First-principles data

Crystal, Symmetry, measured, Theory, Remark, Result
Na2MgZr2Te6, C2/m, -, r2SCAN+rVV10, -, theoretical least direct gap 0.94 eV; theoretical band gap with spin-orbit coupling 0.25 eV
K3ZnH5, I4/mcm, -, DFT-HSE06, -, theoretical least direct gap 4.85 eV; theoretical band gap with spin-orbit coupling 4.81 eV
DyCrO4, I4122, -, DFT-HSE06, 4f levels left out, theoretical least direct gap 2.32 eV
MnAs2O4, P42/mbc, -, DFT-HSE06, -, theoretical least direct gap 3.32 eV
TlFe2Se2, Cmcm, -, DFT-r2SCAN, -, theoretical least direct gap 0.27 eV; theoretical band gap with spin-orbit coupling 0.20 eV
KPb2LaBr8, P2/m, -, DFT-HSE06, -, theoretical least direct gap 3.89 eV; theoretical band gap with spin-orbit coupling 3.28 eV; theoretical least direct gap with spin-orbit coupling 3.28 eV
RbNbOCl4, C2, -, DFT-HSE06, -, theoretical least direct gap 3.77 eV; theoretical band gap with spin-orbit coupling 3.72 eV
C8H16Cl2N2OPtS, P-1, -, DFT-HSE06, -, theoretical least direct gap 4.22 eV; theoretical band gap with spin-orbit coupling 4.15 eV; theoretical least direct gap with spin-orbit coupling 4.18 eV
Li3CaCuN2, Imma, -, DFT-HSE06, -, theoretical least direct gap 1.33 eV; theoretical band gap with spin-orbit coupling 1.12 eV
BaCuCrSe3, P21/m, -, DFT-HSE06, -, theoretical least direct gap 1.07 eV
C3H9N9O, P21, -, DFT-HSE06, -, theoretical least direct gap 4.98 eV; theoretical band gap with spin-orbit coupling 4.94 eV
RbTl2TiBr6, P-1, -, DFT-HSE06, -, theoretical least direct gap 2.61 eV; theoretical band gap with spin-orbit coupling 2.36 eV
HgSe, Pmmn, HgSe (F-43m): band gap = 0.0 eV (zero-gap material), DFT-HSE06, -, theoretical least direct gap 0.45 eV; theoretical band gap with spin-orbit coupling 0.40 eV; theoretical least direct gap with spin-orbit coupling 0.40 eV
K2(ClF4)(HF2), P-1, -, DFT-HSE06, -, theoretical least direct gap 5.84 eV; theoretical band gap with spin-orbit coupling 5.76 eV
NaYbP2S6, P-1, -, DFT-HSE06, -, theoretical least direct gap 1.43 eV
RbCuCl3, C2/c, -, r2SCAN+U, -, theoretical least direct gap 1.47 eV
CsLiNpBr5, P-1, -, DFT-HSE06, -, theoretical least direct gap 3.55 eV
CaMgCrO4F, C2/c, -, DFT-HSE06, -, theoretical least direct gap 2.64 eV
Cs2Pb2Ti2O7, P-3m1, -, DFT-HSE06, -, theoretical least direct gap 4.70 eV; theoretical band gap with spin-orbit coupling 4.32 eV; theoretical least direct gap with spin-orbit coupling 4.35 eV
La2ZnSnS5, Cmc21, -, DFT-HSE06, -, theoretical least direct gap 1.37 eV; theoretical band gap with spin-orbit coupling 1.09 eV; theoretical least direct gap with spin-orbit coupling 1.37 eV
RbUV2O8, P-3m1, -, DFT-HSE06, -, theoretical least direct gap 3.37 eV
Rb2SnF8, C2/m, -, DFT-HSE06, -, theoretical least direct gap 6.07 eV; theoretical band gap with spin-orbit coupling 6.05 eV; theoretical least direct gap with spin-orbit coupling 6.06 eV
RbLiBeTe2, I-4m2, -, DFT-HSE06, -, theoretical least direct gap 2.92 eV; theoretical band gap with spin-orbit coupling 2.58 eV; theoretical least direct gap with spin-orbit coupling 2.63 eV
spinel MnRh2O4, -, -, GW (G₀W₀@r2SCAN), -, theoretical least direct gap 2.24 eV; theoretical band gap with spin-orbit coupling 2.22 eV; quasiparticle weight at valence top 0.71; quasiparticle weight at conduction bottom 0.75